Simulation summary

Hf$_{2}$RhIr [Cmcm] | LDA | bulk modulus 215 GPa
HfZrO$_{4}$ (HZO) [Cmmm] | PBE0 | calculated band gap 6.1 eV
Sb4B3N3Te3 [P3] | rev-vdW-DF2 | volume 23 Å³/atom
K$_{3}$Ga$_{3}$Sn$_{12}$Ge$_{8}$ [Pm$\bar{3}$n], temperature: 300, mass of: K, mass: 30.0 | Boltzmann equation in r2SCAN, with K's mass set to 30 | mean lattice thermal conductivity at 300 K by the Boltzmann equation in r2SCAN, with one element's mass changed 1.37 W/(m K) | lattice thermal conductivity in its best direction at 300 K by the Boltzmann equation in r2SCAN, with one element's mass changed 1.37 W/(m K) | lattice thermal conductivity in its worst direction at 300 K by the Boltzmann equation in r2SCAN, with one element's mass changed 1.37 W/(m K) | ratio of the best direction's lattice thermal conductivity to the worst's at 300 K by the Boltzmann equation in r2SCAN, with one element's mass changed 1.00 | mean lattice thermal conductivity with one isotope of each element at 300 K by the Boltzmann equation in r2SCAN, with one element's mass changed 1.38 W/(m K) | mean width of the phonons, as a share of their frequency, at 300 K by the Boltzmann equation in r2SCAN, with one element's mass changed 3.75 %